Compound	Space group	Method	Hole conductivity effective mass (directional harmonic mean) [m0]
In3BN4	No. 6	DFT-r2SCAN	0.172